Computed values

Calculations on a film of cubic NaCl (100) on orthorhombic SiB3 (110) with r²SCAN+rVV10 with HSE06 band edges yield a valence offset (film less substrate) of -4.03 eV and a conduction offset (film less substrate) of 0.471 eV.
With r²SCAN+rVV10, we obtain for a hexagonal Co (10-11)/hexagonal Si3N4 (10-10) stack a shortest distance across of 2.07 Å and an interface dipole of -0.484 eV.
With r²SCAN, we obtain for Pb4ZrTi3O12 (I4mm) a density of 7.77 g/cm³, an energy above competing phases of 17 meV/atom and a cohesive energy of 5.83 eV/atom.
With r²SCAN+rVV10 with HSE06 band edges, we obtain for a hexagonal YSi2 (11-20) contact to hexagonal MoTe2 (0001) (remark: this method failed a lab check: a barrier's change between two metals on one substrate) an electron barrier of 0.213 eV and a hole barrier of 0.996 eV.
Calculations on HfTa2B2 (P4/mbm) with r²SCAN yield a magnetic moment of 0.00 μB per atom.
With HSE06 + SOC, we obtain for the InGaAs (In content 81.25%)–In0.25Al0.75As0.5Sb0.5 heterointerface, (001) orientation, at the in-plane lattice constant of In0.75Al0.25As an electron barrier from the first layer into the second of 1.17 eV, a hole barrier from the first layer into the second of -0.0365 eV, a computed first layer's gap of 0.406 eV and a computed second layer's gap of 1.54 eV.
Calculations on the GaPSb (Sb content 68.75%)–GeSn (Sn content 12.5%) heterointerface, (110) orientation, at the in-plane lattice constant of In0.35Ga0.65As with HSE06 + SOC yield a hole barrier from the first layer into the second of -0.165 eV, a computed first layer's gap of 0.865 eV and a computed second layer's gap of 0.115 eV.
Calculations on a hexagonal LaCu2 (0001) contact to hexagonal AlN (11-20), coincidence cell 2 with r²SCAN+rVV10 with HSE06 band edges (remark: this method failed a lab check: a barrier's change between two metals on one substrate) yield an electron barrier of 2.65 eV and a hole barrier of 3.00 eV.
With r²SCAN+rVV10, we obtain for a cubic GaSb (111)A/rhombohedral Al2O3 (0001) stack a work of separation of 0.856 J/m², a shortest distance across of 2.18 Å and an interface dipole of 1.27 eV.
Calculations on a cubic RbCl (100)/monoclinic GdNbO4 (110) stack with r²SCAN+rVV10 yield a work of separation of 0.624 J/m², a shortest distance across of 2.77 Å and an interface dipole of -0.0261 eV.
With r²SCAN+rVV10, we obtain for P-3m1 TiSe2(0001) on P4/mmm MnIr(110) a work of separation of 1.74 J/m², a shortest distance across of 2.42 Å and a contact potential of 0.775 eV.
With r²SCAN+rVV10, we obtain for PtSeS on ZrS2 a binding energy of 14.4 meV/Å², a spacing of 3.25 Å and an interface dipole of -0.0222 eV.
Calculations on a cubic Co (100)/cubic BaTe (100) stack with r²SCAN+rVV10 (remark: this method failed a lab check: work of separation) yield a work of separation of 1.15 J/m².
With r²SCAN+rVV10, we obtain for a hexagonal PbI2 (0001) [4H polytype]/monoclinic MnPS3 (001) stack a work of separation of 0.186 J/m², a shortest distance across of 3.69 Å and an interface dipole of 0.00252 eV.
Calculations on Re3Ti/a-ZrO2 with r²SCAN (remark: a learned potential made the glass) yield a work function of the parted electrode of 3.84 eV and a unrelaxed work of separation of 3.64 J/m².
With r²SCAN+rVV10 with HSE06 band edges, we obtain for I41/amd Mo2N(001) on I4/mmm SrO2(001) (remark: this method failed a lab check: a barrier's change between two metals on one substrate) an electron barrier of 3.95 eV and a hole barrier of 0.754 eV.